- Sr4PBiO in I4mm: PET-MAD-S 1.6 (machine-learned potential) bulk modulus 41 GPa
- AlC2InLa6 in No. 225: SevenNet-0 (machine-learned potential) bulk modulus 58 GPa
- ordered Ta0.5Nb0.5N in No. 51: PET-OMat-S (machine-learned potential) bulk modulus 338 GPa
- Al3MnMo2 in No. 65: DFT (PBEsol) (remark: not the ground state) bulk modulus 166 GPa
- AlAs4BGa2 in No. 156: PET-OMat-S (machine-learned potential) bulk modulus 71 GPa
- Eu2Mg4AgAu in Amm2: PET-OMat-S (machine-learned potential) bulk modulus 38 GPa
- Sc2ZrGa in Pmm2: DFT (PBEsol) bulk modulus 78 GPa
- BaAgSnSb in Cmcm: MACE-MPA-0 (machine-learned potential) bulk modulus 39 GPa